Simulation summary

When H at the Σ9 (114)[1-10] symmetric tilt grain boundary in fcc Ir (interstitial, 3.19 solute atoms per nm²) is calculated with r2SCAN + Landauer transport (remark: this method missed its lab check on pure metals' clean boundaries; a lower structure may exist; may not be converged), the excess specific resistance relative to the clean boundary is -0.041 fΩ m², the resistance-area product is 0.509 fΩ m², the R̄ is 51.0 % and the ballistic Landauer conductance per unit area is 1.003 ×10¹⁵ S/m².